At the r2SCAN + T-matrix and Boltzmann transport level, Ge-site P (PGe) in rutile GeO₂ (#136) (charge +1, no free-carrier scattering, averaged over directions) (remark: this method missed its lab check on dopants that give free carriers; the defect's scattering is probably a little low) shows a defect concentration n_d that lowers κ_L by 10% at room temperature of 7.9e+19 per cm³.

According to HSE06 (partly with r2SCAN force constants) + T-matrix and Boltzmann transport, C-site Rh (RhC) in 4H-SiC (#186) (4H polytype, quasi-cubic (k) C site, charge +1, no free-carrier scattering, averaged over directions) (remark: the same calculation in r2SCAN missed its lab check on dopants that give free carriers; the defect's scattering is probably a little low; from a small supercell, whose images affect the defect strongly) has a defect concentration n_d that lowers κ_L by 10% at room temperature of 1.2e+18 per cm³ and a defect concentration n_d that lowers κ_L by 50% at room temperature of 2.9e+19 per cm³.

At the PBEsol (partly with r2SCAN force constants) + T-matrix and Boltzmann transport level, a vacant O lattice site in monoclinic HfO₂ (fourfold O site, charge +2, no free-carrier scattering, averaged over directions) (remark: the same calculation in r2SCAN missed its lab check on dopants that give free carriers; the defect's scattering is probably a little low; the host's anharmonic force constants fit less well than usual; a lower structure may have been missed; this charge state may not be the stable one) shows a defect concentration n_d that lowers κ_L by 10% at room temperature of 3.6e+19 per cm³ and a defect concentration n_d that lowers κ_L by 50% at room temperature of 5.8e+20 per cm³.

According to HSE06 (partly with r2SCAN force constants) + T-matrix and Boltzmann transport, P-site H (HP) in GaP (neutral, H relaxed off the site, like an interstitial beside a vacancy) (remark: the same calculation in r2SCAN missed its lab check) has a defect concentration n_d that lowers κ_L by 10% at room temperature of 1.2e+18 per cm³ and a defect concentration n_d that lowers κ_L by 50% at room temperature of 2.2e+19 per cm³.

According to HSE06 (partly with r2SCAN force constants) + T-matrix and Boltzmann transport, interstitial Al in zinc-blende GaAs (F-43m) (charge +1, no free-carrier scattering) (remark: the same calculation in r2SCAN missed its lab check on dopants that give free carriers; the defect's scattering is probably a little low) has a defect concentration n_d that lowers κ_L by 10% at room temperature of 7.4e+18 per cm³ and a defect concentration n_d that lowers κ_L by 50% at room temperature of 1.3e+20 per cm³.

According to PBEsol (partly with r2SCAN force constants) + T-matrix and Boltzmann transport, As-site Se (SeAs) in cubic BAs (charge +1, no free-carrier scattering) (remark: the same calculation in r2SCAN missed its lab check on dopants that give free carriers) has a defect concentration n_d that lowers κ_L by 10% at room temperature of 1.4e+19 per cm³ and a defect concentration n_d that lowers κ_L by 50% at room temperature of 1.7e+20 per cm³.

According to r2SCAN + T-matrix and Boltzmann transport, Zn-site Be (BeZn) in ZnInGaO₄ (#160) (ordered model, neutral, averaged over directions) (remark: this method missed its lab check; the real, disordered material conducts heat much less well) has a defect concentration n_d that lowers κ_L by 10% at room temperature of 1e+20 per cm³.

According to PBEsol (partly with r2SCAN force constants) + T-matrix and Boltzmann transport, N-site F (FN) in GaN (charge +2, no free-carrier scattering, averaged over directions) (remark: the same calculation in r2SCAN missed its lab check on dopants that give free carriers; the defect's scattering is probably a little low) has a defect concentration n_d that lowers κ_L by 10% at room temperature of 5.8e+18 per cm³ and a defect concentration n_d that lowers κ_L by 50% at room temperature of 1e+20 per cm³.

At the r2SCAN + T-matrix and Boltzmann transport level, a Ni interstitial defect (Niᵢ) in AlAs (neutral) (remark: this method missed its lab check) shows a defect concentration n_d that lowers κ_L by 10% at room temperature of 3.2e+18 per cm³ and a defect concentration n_d that lowers κ_L by 50% at room temperature of 4.5e+19 per cm³.

According to r2SCAN + T-matrix and Boltzmann transport, In-site Ca (CaIn) in InAs (charge -1, no free-carrier scattering) (remark: this method missed its lab check on dopants that give free carriers; the defect's scattering is probably a little low; the host's gap nearly or wholly closes in this functional) has a defect concentration n_d that lowers κ_L by 10% at room temperature of 3.9e+18 per cm³ and a defect concentration n_d that lowers κ_L by 50% at room temperature of 8.2e+19 per cm³.

According to r2SCAN + T-matrix and Boltzmann transport, N-site F (FN) in InN (charge +2, no free-carrier scattering, averaged over directions) (remark: this method missed its lab check on dopants that give free carriers; the defect's scattering is probably a little low) has a defect concentration n_d that lowers κ_L by 10% at room temperature of 5.6e+18 per cm³ and a defect concentration n_d that lowers κ_L by 50% at room temperature of 8.2e+19 per cm³.

At the PBEsol (partly with r2SCAN force constants) + T-matrix and Boltzmann transport level, Ge-site Ru (RuGe) in zinc blende Ge₀.₅Si₀.₅ (ordered model, neutral) (remark: the same calculation in r2SCAN missed its lab check; from a small supercell, whose images affect the defect strongly; the real, disordered material conducts heat much less well) shows a defect concentration n_d that lowers κ_L by 10% at room temperature of 1.3e+19 per cm³ and a defect concentration n_d that lowers κ_L by 50% at room temperature of 2.1e+20 per cm³.